Computed values

Crystal; Symmetry; Method; Remark; Magnetization M [Bohr magnetons per atom]
Ga₁₉Sn₅SbO₄₀; Cm, No. 8; r²SCANh; -; 0.00
Ag₂MoO₅; P1̄, No. 2; r²SCAN+U; -; 0.00
Bi7Te5; P-3m1; r²SCAN+D4; -; 0.00
Ti₂BN; Pmmm, No. 47; revTPSS; -; 0.00
K₉HC₁₃O(OH)₈; P1̄, No. 2; r²SCAN; -; 0.00
Ni₄Cu₂Be₃Si₃; P2₁, No. 4; r²SCAN; -; 0.00
Ba₄Se₃; R3̄m, No. 166; r²SCAN+rVV10; the magnetic order is undecided; 0.02
Co4CuGa9Ge2; P2; rev-vdW-DF2; -; 0.00
LiZn₂BO₄; Pmn2₁, No. 31; r²SCAN; -; 0.00
MgCrO₄; Cmcm, No. 63; HSE06; -; 0.00
NaTi3Sb5; P6/mmm; r²SCAN+rVV10; -; 0.00
Lu₈Hf₃Se₁₈; C2/m, No. 12; r²SCAN+D4; -; 0.00
ordoñezite (ZnSb₂O₆); -; r²SCAN; -; 0.00
AgAu₅; R32, No. 155; r²SCAN; -; 0.00
Li₂HoYTe₄; P2/m, No. 10; r²SCAN; 4f moments left out; 0.00
UO2(OH)2; Pbca; r²SCAN+rVV10; -; 0.00